When TaWO$_4$(100) (No. 65) (10.5 Å thick) is calculated with PBE, the surface energy per unit area is 1.4 J/m^2.

When CdSb-type ZnSb(010) (11.7 Å thick) is calculated with PBE, the surface energy per unit area is 0.3 J/m^2.

When the (11-20) surface of Ga3NPAs (P3m1) (7.5 Å film) is calculated with SevenNet-l3i5 (machine-learned potential), the surface energy per unit area is 0.3 J/m^2.

When Al2O3 (phase not stated) is measured, the mean surface energy is 0.905 J/m² (face). When theta-Al$_2$O$_3$(100) (5.8 Å thick) is calculated with r2SCAN, the surface energy per unit area is 0.8 J/m^2.

We ran PET-OMat-S+D3(BJ) (machine-learned potential) on the (001) surface of SnS2 (Fd-3m) (7.9 Å film) and found that its surface energy per unit area is 0.5 J/m^2.

When LaAuAl$_3$(100) (No. 107) (8.7 Å thick) is calculated with vdW-DF-cx (remark: doubtful: it includes the strain energy of another functional's geometry), the surface energy per unit area is 1.6 J/m^2.

When CdHg$_2$Te$_3$(11-20) (No. 156) (4.6 Å thick) is calculated with PET-OMAD-S (machine-learned potential), the surface energy per unit area is 0.2 J/m^2.

When Li$_3$As(11-20) (No. 191) (6.8 Å thick) is calculated with PBEsol (remark: doubtful: it includes the strain energy of another functional's geometry), the surface energy per unit area is 0.6 J/m^2.

When B2 IrAl(110) (6.3 Å thick) is calculated with PET-MAD-S 1.6 (machine-learned potential), the surface energy per unit area is 2.3 J/m^2.

When the (110) surface of Ba2YNbO6 (Fm-3m) (8.9 Å film) is calculated with PBEsol, the surface energy per unit area is 1.3 J/m^2.

We ran LDA on the (110) surface of Mg3ZnS4 (P4/mmm) (10.2 Å film) and found that its surface energy per unit area is 0.5 J/m^2.

In the lab, the (110) surface of ZnTe (F-43m) shows a surface energy of 0.56 J/m² ((110) face, fracture energy, fracture experiments). We ran PBE on zinc blende ZnTe(110) (13.1 Å thick) and found that its surface energy per unit area is 0.2 J/m^2.

When c-BN(110) (5.1 Å thick) is calculated with PBEsol (remark: doubtful: it includes the strain energy of another functional's geometry), the surface energy per unit area is 3.0 J/m^2.

When RbAuI$_3$(100) (No. 12) (11.7 Å thick) is calculated with rVV10 (remark: doubtful: it includes the strain energy of another functional's geometry), the surface energy per unit area is 0.2 J/m^2.

In experiments on Fe (Im-3m), the mean surface energy is 2 J/m². When the (001) surface of Fe (Fm-3m) (13.6 Å film) is calculated with LDA (remark: doubtful), the surface energy per unit area is 4.0 J/m^2.

When lacunar spinel GaTa$_4$Se$_8$(001) (5.2 Å thick) is calculated with r2SCAN (remark: doubtful: it includes the strain energy of another functional's geometry), the surface energy per unit area is 0.3 J/m^2.